{"formula": "La4RuAg2", "sg": "C2/m, no. 12", "case": "at 6 gigapascals", "xc": "r²SCAN", "lattice parameter b [Å]": 4.823, "c-axis lattice parameter [Å]": 6.681, "density [g/cc]": 8.465, "average nearest-neighbour interatomic distance [Å]": 2.844, "average of the 8 shortest interatomic distances from the Ru site [Å]": 2.901}
{"formula": "In2AlGaS4", "sg": "P1, no. 1", "xc": "PET-OMAD-S (machine-learned potential)", "G_VRH [GPa]": 13.52, "Hill-averaged Young's modulus [GPa]": 34.12, "highest Γ-point phonon frequency of the simulation cell [cm-1]": 473.6, "ΔE relative to the C2 ordered structure (100% unlike pairs) [meV atom⁻¹]": -0.502, "Voigt-Reuss-Hill Poisson ratio ν_VRH": 0.262, "v_L (polycrystal) [km/s]": 3.208}